Calculations on a Zn atom (bonded to 4 O at 1.91 to 2.11 Å) in a-Ga-Zn-O (cation ratio Ga:Zn = 1:5) (quenched structure 7, no defects) with r²SCAN with semicore states (remark: such values missed their lab check; a learned potential made the glass) yield a ⁶⁷Zn quadrupolar coupling constant C_Q of 39.5 MHz.

With r2SCAN meta-GGA, we obtain for a Zn atom (bonded to 5 O; to 4 O without the defect; 2.95 Å from the defect) at interstitial H (charge -1; as a hydroxyl; nearest metals Ga at 2.4 Å, Ga at 2.6 Å, Zn at 2.6 Å, Ga at 2.7 Å and Zn at 2.9 Å) in a-Ga-Zn-O (cation ratio Ga:Zn = 5:1) (remark: such values missed their lab check; a learned potential made the glass; metals trap two of the electrons; includes a lasting rearrangement of the glass; the sign means little, as η is near 1) a ⁶⁷Zn quadrupolar coupling constant C_Q of -19.5 MHz and an asymmetry parameter η of the electric field gradient tensor of 0.92.

With HSE06 on r²SCAN geometries, we obtain for a Zn atom (bonded to 4 O; 3.58 Å from the defect) at interstitial H (charge -1; as a hydroxyl; nearest metals Zn at 2.4 Å, Zn at 2.5 Å, Ga at 2.6 Å, Ga at 2.7 Å and Zn at 2.7 Å) in a-Ga-Zn-O (cation ratio Ga:Zn = 1:1) (remark: such values missed their lab check; a learned potential made the glass; metals trap two of the electrons; includes a lasting rearrangement of the glass) a ⁶⁷Zn quadrupolar coupling constant C_Q of 26.9 MHz.

Calculations on a Zn atom (bonded to 4 O; 3.76 Å from the defect) at an O vacancy (charge 0; the missing O was bonded to 1 In and 3 Zn; nearest metals In at 2.1 Å, Zn at 2.2 Å, Zn at 2.5 Å, Zn at 2.7 Å and Zn at 3.1 Å) in a-In-Zn-O (cation ratio In:Zn = 1:5) with LAK on r²SCAN geometries (remark: such values missed their lab check; a learned potential made the glass; it may ionize in a larger cell) yield a ⁶⁷Zn quadrupolar coupling constant C_Q of -18.4 MHz.

Calculations on a Zn atom (bonded to 4 O; 3.89 Å from the defect) at an O vacancy (charge +2; the missing O was bonded to 3 In and 1 Zn; nearest metals In at 2.3 Å, In at 2.5 Å, In at 2.6 Å, In at 2.8 Å and Zn at 2.9 Å) in a-In-Zn-O (cation ratio In:Zn = 2:1) with LAK on r²SCAN geometries (remark: such values missed their lab check; a learned potential made the glass; includes a lasting rearrangement of the glass) yield a ⁶⁷Zn quadrupolar coupling constant C_Q of 47.4 MHz.

Calculations on a Zn atom (bonded to 4 O; 2.37 Å from the defect) at interstitial H (charge +1; as a hydroxyl; nearest metals Zn at 2.3 Å, Zn at 2.4 Å, Ga at 2.5 Å, Zn at 2.6 Å and Ga at 2.7 Å) in amorphous In-Ga-Zn-O (In:Ga:Zn = 1:3:6) with HSE06 on r²SCAN geometries (remark: such values missed their lab check; a learned potential made the glass) yield a ⁶⁷Zn quadrupolar coupling constant C_Q of -18.0 MHz.

With HSE06 on r²SCAN geometries, we obtain for a Zn atom (neighbours O at 1.92, 1.99 and 2.00 Å; H at 1.78 Å; nearest metal In at 2.90 Å; 1.78 Å from the defect) at interstitial H (charge -1; as H on metal; nearest metals Zn at 1.8 Å, In at 1.9 Å, Ga at 2.9 Å, Zn at 2.9 Å and In at 3.1 Å) in amorphous In-Ga-Zn-O (In:Ga:Zn = 1:4:1) (remark: such values missed their lab check; a learned potential made the glass; usually not the lowest form at this charge) a ⁶⁷Zn quadrupolar coupling constant C_Q of 30.4 MHz and an asymmetry parameter η of the electric field gradient tensor of 0.30.

With LAK on r²SCAN geometries, we obtain for a Zn atom (bonded to 4 O; 3.52 Å from the defect) at an O vacancy (charge +2; the missing O was bonded to 1 In and 3 Zn; nearest metals Zn at 2.1 Å, Zn at 2.1 Å, In at 2.5 Å, Zn at 2.8 Å and In at 3.3 Å) in a-In-Zn-O (cation ratio In:Zn = 1:3) (remark: such values missed their lab check; a learned potential made the glass) a ⁶⁷Zn quadrupolar coupling constant C_Q of -17.2 MHz.